| compound | space group | case | theory | remark | result |
|---|---|---|---|---|---|
| CsScZnF6 | P312 | - | PET-MAD-S 1.6+D3(BJ) (machine-learned potential) | - | G_VRH 12.99 GPa; isotropic Young's modulus in the Voigt–Reuss–Hill (VRH) scheme 34.85 GPa; c11 69.00 GPa; c12 40.62 GPa; c13 23.01 GPa; c33 40.24 GPa |
| orthorhombic N3Cl | Cmc2_1 | at 1 GPa | r²SCAN+D3(BJ) | - | calculated electronic band gap 2.4 eV |
| Zr6SiAs2 | P-62m | on the lattice of Zr6SiSb2 | DFT-r2SCAN | - | electronic DOS in a window of about ±0.2 eV centered on the Fermi energy 0.363 states/eV per atom; G_VRH 58.96 GPa; isotropic Young's modulus in the Voigt–Reuss–Hill (VRH) scheme 144.9 GPa; c11 167.1 GPa; c12 59.85 GPa; c13 45.78 GPa |
| triclinic C12H12N2Te2 | P-1 | at 4 GPa | r²SCAN0 | - | calculated min. direct gap 2.695 eV |
| Ta5VRhNi | P1 | P1 order with 58% unlike pairs | DFT-PBEsol | - | electronic DOS in a window of about ±0.4 eV centered on the Fermi energy 0.940 states/eV per atom; ΔE relative to the Pmm2 configuration 4.403 meV/atom |
| trigonal TiSn3SSe7 | P3m1 | at 4 GPa | HSE12 | - | calculated electronic band gap 0.7 eV |
| monoclinic Hf2Se3 | C2/m | - | DFT-HSE06 | - | electronic DOS in a window of about ±0.2 eV centered on the Fermi energy 0.359 states/eV per atom |
| LiLu2NbO6 | P21/c | +1.6% biaxial strain in the (010) plane | r²SCAN+SOC | - | effective mass of electrons 1.46 m0 |
| MoIr3 | P63/mmc | -1.5% biaxial strain in the (0001) plane, other dimensions held | BLYP | doubtful: the average over energy may be far from the value at the Fermi level itself, and can even change the other way | electronic DOS in a window of about ±0.2 eV centered on the Fermi energy 0.604 states/eV per atom |
| tetragonal YCu2GeP | I4mm | - | MS-B86bl | - | electronic DOS in a window of about ±0.2 eV centered on the Fermi energy 0.442 states/eV per atom |
| hexagonal Sc3Ti3FeBiSb | P-6 | - | DFT-r2SCAN | - | magnetic moment per atom 0.3 μB per atom |
| triclinic MgHgZn2Te2Se2 | P1 | - | DFT-r2SCAN | - | harmonic mean of the directional hole effective masses 0.282 m0 |
| Pb2Hg2SeTe3 | Pmm2 | - | DFT-HSE06 | - | calculated electronic band gap 0.0 eV |
| rhombohedral Ti3CrN4 | R-3m | - | DFT-HSE06 | - | calculated electronic band gap 0.0 eV |
| HfNiSi2 | Cmcm | - | DFT-r2SCAN | - | formation energy from the elements -0.7 eV/atom |
| trigonal SnPt2S3Se3 | P3m1 | - | r²SCAN+D3(BJ) | - | c33 28.66 GPa; c44 14.98 GPa; Hill-averaged Poisson ratio 0.237; harmonic mean of the directional hole effective masses 1.135 m0 |
| orthorhombic NiGa2O4 | Imma | - | DFT-PBEsol | - | maximum site-projected spin moment 1.533 Bohr magnetons; median photon energy of the optical transitions 6.964 eV |
| trigonal V2MoO6 | P-31m | - | revTPSS | - | calculated electronic band gap 0.0 eV |
| rhombohedral In4BNP4 | R3m | uniaxial strain ε = -1.2% along [0001] | DFT-HSE06 | - | calculated min. direct gap 0.229 eV |
| Pt2Co5Ni3 | P3m1 | at 20 GPa | DFT-PBEsol | - | magnetic moment per atom 1.1 μB per atom |
| monoclinic Ba3In2P4 | C2/c | - | HLE16 | - | calculated electronic band gap 1.9 eV |
| trigonal Ga3AlSe3S | P3m1 | (0001)-plane biaxial strain: +1.5%, cell clamped out of plane | rev-vdW-DF2 | - | strain-induced change in total energy 3.382 meV/atom; average in-plane normal stress (+ tensile, − compressive) 1.667 GPa |
| GaNBr | C2/m | - | DFT (LDA) | - | average volume per atom 25 A^3/atom |
| tetragonal Nb5Te4 | I4/m | ε_biax = +0.5% in the (001) plane | DFT-PBEsol | - | electronic DOS in a window of about ±0.2 eV centered on the Fermi energy 0.586 states/eV per atom; strain-induced change in total energy 0.455 meV/atom; average in-plane normal stress (+ tensile, − compressive) 0.866 GPa |